Calculated properties

| Crystal | Space group | Functional | Remark | Energy difference ΔE with respect to the Pnma phase [meV atom⁻¹] |
|---|---|---|---|---|
| CaCo₂O₄ | Fd3̄m, cubic | PET-OMat-S (machine-learned potential) | - | 61.10 |
| HgO | Imm2 | PBE+D3(BJ) | doubtful | 121.2 |